First-principles data

PBEsol on HSE06 geometries predicts that a pair made of an interstitial F atom and a Ge substitutional on Si in α-quartz silicon(IV) oxide (charge 0, spin 1/2, about C1 symmetry, nucleus: Ge with 4 O at 1.72 to 1.97 Å and 1 F at 1.82 Å, part of the defect, 1.97 Å from the atom with the most spin) (remark: HSE06, which gave the structure, may spread the hole too far) has a ⁷³Ge NQCC (eQV_zz/h) of -33.2 MHz and a spin density integrated over the atom's Voronoi cell of -0.008 electrons.
HSE06 on r²SCAN geometries gives an O atom (bonded to 1 Ga and 2 Zn; to 1 Ga and 3 Zn without the defect; 2.68 Å from the defect) at an O vacancy (charge +2; the missing O was bonded to 1 Ga and 2 Zn; nearest metals Zn at 2.6 Å, Zn at 2.8 Å, Zn at 2.9 Å, Ga at 2.9 Å and Ga at 3.5 Å) in am-InGaZnO₄ (remark: such values missed their lab check; a learned potential made the glass) a NQCC C_Q for ¹⁷O of 4.78 MHz.
r²SCAN+rVV10//rev-vdW-DF2 predicts that the CH adsorbate layer on the mixed Mo–N termination of β-Mo₂N(001) (supercell area of 1.08 nm²) (remark: not checked against measurements; the surface itself rearranges) has an E_f per adsorbate at 6.5 nm⁻² (average, referenced to CH₄(g) and H₂(g)) of 0.92 eV, an E_f per adsorbate at 7.4 nm⁻² (average, referenced to CH₄(g) and H₂(g)) of 1.11 eV, an E_f per adsorbate at 11.1 nm⁻² (average, referenced to CH₄(g) and H₂(g)) of 1.58 eV and an E_f per adsorbate at 13.0 nm⁻² (average, referenced to CH₄(g) and H₂(g)) of 1.78 eV.
harmonic transition-state theory on rev-vdW-DF2 predicts that the reaction Al(CH3CH(CH2)CH3)Br2* → Al(CH3CH(CH2)CH3)Br* + Br* on Al/Sc-terminated Al3Sc(111) (remark: this method missed its lab check on barriers) has a log10(k_f/s⁻¹) at 200 °C of 11.6, a log10(k_f/s⁻¹) at 300 °C of 11.7, a log10(k_f/s⁻¹) at 400 °C of 11.8, a common logarithm of the rate constant of the back reaction in s⁻¹ per site, at 300 °C and unit coverages of 10.2 and a log₁₀ of the surface reaction probability per collision from the gas phase at 300 °C of 0.0.
r²SCAN-D4//ωB97X-D3(BJ) predicts that the gas-phase ion-pair formation e⁻ + Mo(CO)(N2) → Mo(CO)⁻ + N2⁺ + e⁻ (remark: not checked against measurements; a ground state's spin is unsure) has a 0 K thermochemical limit for the reaction of 15.82 eV.
LDA on r²SCAN+rVV10 geometries gives a wurtzite-phase Al₀.₆₇Sc₀.₃₃N (0001) layer between two grounded Ti-terminated TiN (111) contacts (16-cation-layer film, minority cations ordered in zigzag chains, NaCl-type TiN electrodes strained to the film's lattice, monodomain, sharp interfaces) (remark: not checked against measurements; the electrode is strained by up to 5.6%) an electric field across the film thickness (negative when opposing the polarisation) of 2.5 MV/cm.
scalar-relativistic r²SCAN predicts that the As–Rb pair (neutral atoms, isolated) (lowest-lying state found, unrestricted orbitals) has a net unpaired electron count at an internuclear distance of 0.7 Å of 0.00, a net unpaired electron count at an internuclear distance of 0.8 Å of 0.00, a net unpaired electron count at an internuclear distance of 0.9 Å of 0.00, a net unpaired electron count at an internuclear distance of 1 Å of 0.00, a net unpaired electron count at an internuclear distance of 1.1 Å of 0.00 and a net unpaired electron count at an internuclear distance of 1.2 Å of 0.00.
scalar-relativistic PBE0 gives an isolated pair of neutral Cr and Tc atoms (lowest electronic state found, relative to the separate atoms) (remark: not checked against measurements) a V(r = 1.2 Å) of 30.75 eV, a V(r = 1.3 Å) of 16.16 eV, a V(r = 1.4 Å) of 7.764 eV, a V(r = 1.5 Å) of 3.240 eV, a V(r = 1.6 Å) of 0.913 eV and a V(r = 1.8 Å) of -0.769 eV.
RPBE//rev-vdW-DF2 predicts that Cp adsorbed on Rh(111) precovered with 3.0 I per nm² (1.01 nm² cell) (remark: the same calculation in rev-vdW-DF2 missed its lab check on clean surfaces) has an E_form using CH₄ gas and H₂ gas as references of 5.82 eV and a change in adsorption energy relative to the clean surface (positive = weaker binding) of 0.27 eV.
PBEsol gives Mg on a lattice site in fcc copper (remark: this method missed its lab check) an Ω_rel of 5.4 Å3, a rate of change of formation energy with (111) in-plane biaxial tensile strain of -72 meV/% and a strain derivative of the defect formation energy under uniaxial tension along [100] of -10 meV/%.
PBEsol gives w-ZnO:Mg with Mg at 50% of cation sites ((0001) film with ε_xx = ε_yy = 0% in the film plane, one Zn₂₄Mg₂₄O₄₈ SQS supercell, all dipoles reversed together via the layered hexagonal structure) (remark: the same calculation in r2SCAN+rVV10 missed its lab check; real films switch at far lower fields) an intrinsic coercive field from the maximum slope of the switching path, forward of 21.0 MV/cm and an intrinsic coercive field from the maximum slope of the switching path, backward of 21.1 MV/cm.
LC-ωPBE-D3(BJ)/SMD//B3LYP-D4 predicts that HF-induced splitting of Ge(OH)₃-OGeH₃ (GeO₂ model cluster) at its Ge–O bond under aqueous conditions (3 additional explicit H₂O, etchant at 1 mol L⁻¹, associative reaction path) (remark: this method missed its lab check; the change with temperature is unreliable) has a lg(k/s⁻¹) per bond from Eyring theory at 80 °C and c(etchant) = 1 mol/L of 4.2.
r2SCAN gives an O atom (bonded to 3 In and 1 Zn; 3.06 Å from the defect) at an O vacancy holding one H (charge -1; as H on metal; the missing O was bonded to 2 In and 2 Ga; nearest metals In at 1.5 Å, Zn at 1.7 Å, In at 2.3 Å, Ga at 2.8 Å and Ga at 3.7 Å) in amorphous In-Ga-Zn-O (In:Ga:Zn = 4:2:3) (remark: not checked against measurements; a learned potential made the glass; metals trap two of the electrons, and in HSE06 such forms are almost never as stable as charge +1; without the cell's charged background, about 0.2 eV higher per unit of positive charge; with the core hole its sign may differ) an initial-state O 1s binding energy relative to the average for oxygen in the defect-free film of 0.05 eV and an initial-state contribution to the O 1s binding energy shift, referenced to the same atom with no defect present of 0.09 eV.
r²SCAN+rVV10 gives Al- and Nb-codoped o-ZrO₂ (Pca2₁), Al at 12.5% and Nb at 12.5% of the cation sublattice (fully relaxed, single Zr₂₄Al₄Nb₄O₆₄ SQS) a volume per cation site of 33.29 Å3 and an average polar anion displacement relative to the fluorite structure of 0.207 Å.
r²SCAN-D4//ωB97X-D3(BJ) gives the gas-phase formation of Rh(SiH₃)(PF₃)₂ and HCl from RhCl(PF₃)₂ and SiH₄ by silylation (remark: not checked against measurements; the saddle lies below the separated products) an activation enthalpy ΔH‡ at 298 K for the singlet pathway from isolated reactants of -1.7 kJ mol⁻¹.
HSE06 on r²SCAN+rVV10 geometries predicts that a substrate-free HfO₂ film 6 cation layers thick, cut parallel to the (001) plane of the tetragonal P42/nmc crystal (1 adsorbed NH₃ per face per 25 Å² surface unit cell, indices based on a 3.6 × 3.6 × 5.2 Å unit cell) (remark: not checked against measurements; the film left that phase as it relaxed, and what it became depends on the search; sensitive to the arrangement of H; the k-mesh can miss a band edge) has an ionization energy averaged over both surfaces of 6.62 eV, a χ (mean of both faces) of 1.37 eV and a computed E_g (counting any surface states) of 5.26 eV.